{"formula": "α-quartz SiO2", "sg": "P3221", "case": "-1% biaxial strain in the (0001) plane", "xc": "PBEsol", "mean electron mass [m_e]": 0.49, "measured": "SiO2 (amorphous): electron mass = 0.5 m_e (film, tunnelling effective mass, thermally grown thin oxide, Fowler-Nordheim tunnelling)"}